We ran MACE-MPA-0 (machine-learned potential) on V₄Pd₅ in I4/mmm and found that its B_0 is 158 GPa.
When CaPtAl₄ in Cmcm is calculated with DFT (PBEsol), the B_0 is 84 GPa.
When CuSn₂As₃ in Cc is calculated with DFT (PBEsol), the B_0 is 63 GPa.
When Cd8S2O3SeTe2 in Pmm2 is calculated with SevenNet-0 (machine-learned potential) (remark: doubtful: it relaxed to a cell whose proportions differ from the given one's by over 8%), the B_0 is 57 GPa.
We ran PET-OMat-S (machine-learned potential) on Ta6V2Pd in Immm and found that its B_0 is 187 GPa.
We ran PET-OMat-S (machine-learned potential) on CaIrNiP₂ in I4̄m2 and found that its B_0 is 121 GPa.
When ScInGaAlO₆ in R3 is calculated with SevenNet-0 (machine-learned potential), the B_0 is 145 GPa.
We ran PET-OMAD-S (machine-learned potential) on WS₃ in Pm3̄m and found that its B_0 is 100 GPa.
When BaLaAgS₃ in P2₁/m is calculated with DFT (PBEsol), the B_0 is 64 GPa.
We ran PET-MAD-S 1.6 (machine-learned potential) on Ca₄Au₅In in P4/mmm and found that its B_0 is 55 GPa.
We ran PET-MAD-S 1.6 (machine-learned potential) on HfZr3SiC2 in Cmcm and found that its B_0 is 153 GPa.
When Ca2Cu3Al in P63/mmc is calculated with DFT (r2SCAN), the B_0 is 66 GPa.
When Sr₂In₃GaS₈ in P222 is calculated with PET-MAD-S 1.6 (machine-learned potential), the B_0 is 36 GPa.
We ran rVV10 on Pt₄S₃Se₃Te₂ in Cm and found that its B_0 is 52 GPa.
We ran DFT (PBEsol) on La₃Ti₂N₆ in I4/mmm and found that its B_0 is 167 GPa.
When Ba2Pt3 in Cmce is calculated with DFT (PBEsol), the B_0 is 81 GPa.
We ran DFT (PBEsol) on Mg₂HfGa₅ in I4/mmm and found that its B_0 is 78 GPa.
We ran DFT (PBEsol) on BaCaCuO3 in C2/m and found that its B_0 is 104 GPa.
When Ca3AgGa3Sn2 in P-62m is calculated with MACE-MPA-0 (machine-learned potential), the B_0 is 42 GPa.
We ran DFT (PBEsol) on V₅Cr in Cmmm and found that its B_0 is 209 GPa.
When LaPtI in P3̄m1 is calculated with rVV10, the B_0 is 33 GPa.
When ScHfIrCu in F4̄3m is calculated with SevenNet-0 (machine-learned potential), the B_0 is 147 GPa.
When BaSb2 in I41/amd is calculated with MACE-MPA-0 (machine-learned potential), the B_0 is 42 GPa.
We ran SevenNet-0 (machine-learned potential) on Zr₂MoB₆ in P6/mmm and found that its B_0 is 251 GPa.
When Hf2Cu2Ga in P4/mbm is calculated with MACE-MPA-0 (machine-learned potential), the B_0 is 114 GPa.
When Li₄NpO₅ in I4/m is calculated with DFT (PBEsol), the B_0 is 89 GPa.
We ran PET-MAD-S 1.6+D3(BJ) (machine-learned potential) on Cd3Mg3Se5Te in Cm and found that its B_0 is 48 GPa.
When La2Sc2Bi2P in I4/mmm is calculated with DFT (PBEsol), the B_0 is 64 GPa.
When FeRuP₂ in C2 is calculated with PET-OMat-S (machine-learned potential), the B_0 is 182 GPa.
We ran DFT (PBEsol) on La₃Rh₂In₃ in P6̄2m and found that its B_0 is 75 GPa.
We ran DFT (r2SCAN) on CaHfN₂ in R3̄m and found that its B_0 is 185 GPa.
We ran DFT (PBEsol) on MgLa₂ZrO₆ in P2₁/c and found that its B_0 is 147 GPa.